Calculated properties

According to r²SCAN, Ta3NbCr8 in P-4m2 (remark: without LO-TO splitting) has a top optical phonon of 415 cm-1.

According to r²SCAN, BaTa<sub>2</sub>O<sub>6</sub> in No. 162 (-3% biaxial strain in the (11-20) plane) (remark: without LO-TO splitting) has a top optical phonon of 785 cm-1.

According to GGA-PBEsol, ScPd<sub>2</sub>InGa<sub>2</sub> in No. 164 (remark: without LO-TO splitting) has a top optical phonon of 241 cm-1.

According to PET-OMat-S+D3(BJ) (machine-learned potential), MgGa2Se4 in R-3m (remark: without LO-TO splitting) has a top optical phonon of 314 cm-1.

At the SevenNet-l3i5 (machine-learned potential) level, VFe<sub>4</sub>AlSi<sub>2</sub> in No. 166 (remark: without LO-TO splitting) shows a top optical phonon of 349 cm-1.

According to SevenNet-l3i5 (machine-learned potential), Ca2PtB in R3m (remark: without LO-TO splitting) has a top optical phonon of 357 cm-1.

At the GGA-PBEsol level, V<sub>2</sub>MoRh in No. 225 (remark: without LO-TO splitting) shows a top optical phonon of 235 cm-1.

According to r²SCAN, Cd<sub>4</sub>PbS<sub>3</sub>Se<sub>2</sub> in No. 44 (remark: without LO-TO splitting) has a top optical phonon of 273 cm-1.

At the MACE-MPA-0 (machine-learned potential) level, SiSn in P63mc (-1.5% biaxial strain in the (0001) plane) (remark: without LO-TO splitting) shows a top optical phonon of 313 cm-1.

At the PET-OMat-S (machine-learned potential) level, C15 TaCr<sub>2</sub> (+1.5% biaxial strain in the (111) plane) (remark: without LO-TO splitting) shows a top optical phonon of 392 cm-1.

According to r2SCAN+rVV10, alpha-SnSe (remark: without LO-TO splitting) has a top optical phonon of 194 cm-1.

At the r²SCAN level, MgZn<sub>2</sub>Al<sub>3</sub> in No. 65 (remark: without LO-TO splitting) shows a top optical phonon of 319 cm-1.

According to GGA-PBEsol, NiAs-type CoS (remark: without LO-TO splitting) has a top optical phonon of 318 cm-1.

At the EAM (force field) level, WAu5 in R32 (remark: without LO-TO splitting) shows a top optical phonon of 125 cm-1.

According to r²SCAN, Ba<sub>2</sub>Cu<sub>3</sub>AgO<sub>4</sub> in No. 12 (at 4.5 GPa) (remark: without LO-TO splitting) has a top optical phonon of 646 cm-1.

At the PET-OMat-S (machine-learned potential) level, SrAsH in No. 11 (remark: without LO-TO splitting) shows a top optical phonon of 1884 cm-1.